Computed values

Compound  Space group  Method  Elastic modulus C44 [GPa]  ν_VRH  Speed of sound (longitudinal, polycrystalline) [km s⁻¹]  Transverse wave speed c_T in a polycrystalline solid [km s⁻¹]  Debye temperature (elastic) [K]
rhombohedral Fe1 Ni3 Pt3  R3m  EAM (force field)  53.32  0.363  4.101  1.904  274.2